DFT results

orthorhombic Ta3Ru2 (Cmmm, orthorhombic) by r2SCAN -> net magnetization 0.00 μB/atom
tetragonal HgBeTe2 (I-42d, tetragonal), (100) surface plane by r2SCAN+rVV10 -> surface energy γ 0.51 J/m2
CuBO2 (I-42d), temperature: 300 by r2SCAN+U -> phonon thermal conductivity κph in the direction where it is highest, from the Boltzmann equation with r2SCAN+U at 300 K 10.04 W/mK, average κL at 300 K without isotope scattering (r2SCAN+U, phonon BTE) 9.63 W/mK, four-phonon contribution to the total scattering rate of heat-carrying phonons at 300 K (BTE, r2SCAN+U) 24.0 %, r2SCAN+U BTE phonon MFP at 50% thermal conductivity accumulation at 300 K 56.8 nm, lattice thermal conductivity along the a axis at 300 K from the Boltzmann transport equation with r2SCAN+U 9.27 W/mK, b-axis lattice thermal conductivity κl at T = 300 K from Boltzmann transport theory at the r²SCAN+U level 9.27 W/mK
tetragonal ZnAl2SiN4 (I-42m, tetragonal) by HISS -> computed bandgap energy Eg from HISS 5.24 eV, computed HISS minimum direct gap minus fundamental gap 0.25 eV
BaIn2Se4 (Fddd) by HSEsol -> net magnetization 0.00 μB/atom
cubic Li7MgCu4Ge3Si (P-43m, cubic) by r2SCAN+rVV10 -> incompressibility 73 GPa
monoclinic BaGa4O7 (C2/c, monoclinic) by HSE06 -> computed direct gap Eg^dir 4.25 eV
orthorhombic ZnGaSbTe (Pmc21, orthorhombic) by r2SCAN -> D_calc 5.51 g/cm3, decomposition energy ΔEd (compound minus competing phases) 78 meV/atom, crystal binding energy relative to isolated atoms 2.60 eV/atom